First-principles data

When CsLaCdTe3 [Cmcm] is calculated with HSE06, the computed minimum direct band gap is 2.45 eV and the computed band gap with SOC is 2.15 eV.
When a (0001)-oriented ZrGa2Al2C4 surface [P-3m1] is calculated with RPBE, the DFT-RPBE adsorption energy E_ads of H is -0.15 eV.
When Y4SbS2 [Cmcm] is calculated with r²SCAN, the elongation of the Wulff shape is 1.04, the Wulff shape flatness is 1.06, the dominant facet family's share of the equilibrium crystal shape (ECS) area is 52 %, the average surface energy of the equilibrium crystal shape is 0.881 J/m2, the formation energy of a 5 nm nanoparticle is -1.527 eV atom⁻¹ and the equilibrium morphology sphericity is 0.89.
When Ti3Re2Ni [P4/mmm] is calculated with r²SCAN, the ρ is 10.96 g cm⁻³, the energy relative to the most stable decomposition products is 8 meV per atom, the E_coh per atom is 6.03 eV atom⁻¹ and the DOS at E_F is 0.61 per eV per atom.
When Ba3SiO5 [I4/mcm] (ion: Cu, by: interstitial, directions: 1) is calculated with a search for hops corrected in HSE06 (with a learned potential, which alone relaxed some or all structures) (remark: here with no correction for the supercell's size), the lowest barrier to long-range interstitial Cu migration with the HSE06 hybrid functional is 0.853 eV.
When Sr4AlSn5O16 [Cm] is calculated with r²SCAN, the ρ is 5.27 g cm⁻³, the energy relative to the most stable decomposition products is 169 meV per atom and the E_coh per atom is 5.06 eV atom⁻¹.
When a (1 1 -2)-oriented Ni8Si2P surface [C2/m] (no spin) is calculated with r²SCAN, the surface energy is 2.1 J/m2.
When CuBe2GaS4 [I-42m] is calculated with r2SCAN+rVV10, the total magnetic moment per atom is 0.0 Bohr magnetons per atom.
We ran r2SCAN+rVV10 on AgVP2Te6 [P1] and found that its exfoliation energy is 16.8 meV/Å².
We ran r2SCAN+rVV10 on LaMgPdSi2 [P4/nmm] and found that its total magnetic moment per atom is 0.0 Bohr magnetons per atom.
When Ag3TaS4 [P-43m] is calculated with HSE06, the computed E_g is 2.8 eV.
When the (010) surface of LiHf2N3 [Immm] is calculated with r²SCAN, the ionization energy is 4.3 eV.